At the r²SCAN level, Y3Cu2Ga7 (Cmmm) shows a nearest neighbours (Cu–Ga) of 2.37 Å and a nearest neighbours (Y–Ga) of 2.92 Å.
At the r²SCAN+rVV10 level, TlBaTaS4 (Pnma) shows a nearest neighbours (Ta–S) of 2.25 Å, a nearest neighbours (Ba–S) of 3.18 Å and a nearest neighbours (Tl–S) of 3.25 Å.
According to r²SCAN, La3IrSi3 (C2/m) has a nearest neighbours (Si–Si) of 2.44 Å, a nearest neighbours (Ir–Si) of 2.46 Å, a nearest neighbours (La–Ir) of 3.09 Å and a nearest neighbours (La–Si) of 3.11 Å.
At the r²SCAN level, Mn4Ni15In (P4/mmm) shows a nearest neighbours (Ni–Ni) of 2.49 Å, a nearest neighbours (Mn–Ni) of 2.50 Å and a nearest neighbours (Ni–In) of 2.53 Å.
At the r²SCAN level, Sc3IrAg (Cmcm) shows a nearest neighbours (Sc–Ag) of 2.84 Å and a nearest neighbours (Sc–Ir) of 2.85 Å.
At the r²SCAN+U+rVV10 level, FeCl2F2 (Cmmm) shows a nearest neighbours (Fe–F) of 1.93 Å and a nearest neighbours (Fe–Cl) of 2.40 Å.
At the r²SCAN+rVV10 level, Ba2ScSnSe5 (Cmc21) shows a nearest neighbours (Sc–Se) of 2.62 Å, a nearest neighbours (Sn–Se) of 2.63 Å and a nearest neighbours (Ba–Se) of 3.18 Å.
At the r²SCAN+U level, CoRh2TeO8 (Cmmm) shows a nearest neighbours (Te–O) of 1.94 Å, a nearest neighbours (Rh–O) of 1.95 Å and a nearest neighbours (Co–O) of 1.98 Å.
According to r²SCAN, Co2Ni5Pt (Pbam) has a nearest neighbours (Co–Ni) of 2.44 Å, a nearest neighbours (Ni–Ni) of 2.47 Å and a nearest neighbours (Ni–Pt) of 2.53 Å.
According to r²SCAN, LuNiOsSi2 (I-4m2) has a nearest neighbours (Ni–Si) of 2.34 Å, a nearest neighbours (Os–Si) of 2.34 Å and a nearest neighbours (Lu–Si) of 3.02 Å.
According to r²SCAN, Sr2MgAg (Amm2) has a nearest neighbours (Mg–Ag) of 2.82 Å, a nearest neighbours (Sr–Mg) of 3.48 Å and a nearest neighbours (Sr–Ag) of 3.52 Å.
According to r²SCAN+rVV10, C8H32N4O16P4 (P-1) has a nearest neighbours (H–O) of 0.98 Å, a nearest neighbours (H–N) of 1.04 Å, a nearest neighbours (C–H) of 1.09 Å and a nearest neighbours (P–O) of 1.48 Å.
At the r²SCAN+rVV10 level, Ca3EuI8 (R-3m) shows a nearest neighbours (Ca–I) of 3.13 Å and a nearest neighbours (Eu–I) of 3.22 Å.
At the r²SCAN+rVV10 level, CoNbSe4 (Pmn21) shows a nearest neighbours (Co–Se) of 2.37 Å and a nearest neighbours (Nb–Se) of 2.44 Å.
According to r²SCAN, FeNi6Zn2 (P-62m) has a nearest neighbours (Fe–Ni) of 2.40 Å and a nearest neighbours (Ni–Zn) of 2.40 Å.
According to r²SCAN, YSc2Cu (Cmcm) has a nearest neighbours (Sc–Cu) of 2.58 Å and a nearest neighbours (Y–Cu) of 2.85 Å.
At the r²SCAN+U level, Ba2Mo3O10 (C2/m) shows a nearest neighbours (Mo–O) of 1.78 Å and a nearest neighbours (Ba–O) of 2.73 Å.
According to r²SCAN, MgCuIn (Pnma) has a nearest neighbours (Cu–In) of 2.61 Å and a nearest neighbours (Mg–Cu) of 2.66 Å.
At the r²SCAN level, lanthanum borate (LaBO3) (Ama2) shows a nearest neighbours (B–O) of 1.37 Å and a nearest neighbours (La–O) of 2.36 Å.
At the r²SCAN+U level, Mn5(HPO4)2(PO4)2·4H2O (C2/c) shows a nearest neighbours (H–O) of 0.97 Å, a nearest neighbours (P–O) of 1.52 Å and a nearest neighbours (Mn–O) of 2.13 Å.
At the r²SCAN level, CuCrTiS4 (Cm) shows a nearest neighbours (Ti–S) of 2.37 Å, a nearest neighbours (Cr–S) of 2.40 Å and a nearest neighbours (Cu–S) of 2.41 Å.
According to r²SCAN, MgNiAl3 (P21/m) has a nearest neighbours (Ni–Al) of 2.35 Å and a nearest neighbours (Mg–Ni) of 2.73 Å.
At the r²SCAN level, K2(N3)I (P4/mbm) shows a nearest neighbours (N–N) of 1.18 Å, a nearest neighbours (K–N) of 2.97 Å and a nearest neighbours (K–I) of 3.67 Å.
At the r²SCAN level, PdPtB (Fdd2) shows a nearest neighbours (Pt–B) of 2.15 Å and a nearest neighbours (Pd–B) of 2.22 Å.
At the r²SCAN+rVV10 level, Sr3GdSb3 (Cc) shows a nearest neighbours (Gd–Sb) of 3.12 Å and a nearest neighbours (Sr–Sb) of 3.23 Å.
According to r²SCAN+U, MnGeTeO6 (P312) has a nearest neighbours (Ge–O) of 1.90 Å, a nearest neighbours (Te–O) of 1.93 Å and a nearest neighbours (Mn–O) of 2.24 Å.
At the r²SCAN+rVV10 level, C16H8Cl2N6NiO4 (P-1) shows a nearest neighbours (N–H) of 1.02 Å, a nearest neighbours (C–H) of 1.07 Å, a nearest neighbours (C–O) of 1.21 Å, a nearest neighbours (C–N) of 1.33 Å, a nearest neighbours (C–C) of 1.39 Å and a nearest neighbours (Ni–N) of 2.04 Å.
According to r²SCAN+rVV10, Fr2RhO3 (Cmcm) has a nearest neighbours (Rh–O) of 1.76 Å and a nearest neighbours (Fr–O) of 3.01 Å.
At the r²SCAN level, CuAmOTe (P4/nmm) shows a nearest neighbours (Am–O) of 2.34 Å and a nearest neighbours (Cu–Te) of 2.63 Å.
At the r²SCAN level, ZrVSi (P4/nmm) shows a nearest neighbours (V–Si) of 2.55 Å and a nearest neighbours (Zr–Si) of 2.73 Å.
At the r²SCAN level, Hf4MnSb2 (I4/mcm) shows a nearest neighbours (Mn–Mn) of 2.63 Å, a nearest neighbours (Hf–Mn) of 2.69 Å and a nearest neighbours (Hf–Sb) of 2.98 Å.
According to r²SCAN+U, NaYPuBr6 (P-31c) has a nearest neighbours (Y–Br) of 2.81 Å, a nearest neighbours (Pu–Br) of 3.01 Å and a nearest neighbours (Na–Br) of 3.03 Å.